First-principles data

N vacancy with added H near the interface of SiO₂ on the polar faces of GaN, at a depth of 3.9 Å in GaN, measured from interface 1 between its Ga face (0001) and SiO₂ by HSE06 (remark: one site in one model) => M_tot (spin) for charge state 0 0.00 Bohr magnetons, nearest-neighbor distance of the H atom, to Ga, charge state 0 1.657 Å, IAO partial charge on H (charge state 0) -0.18 e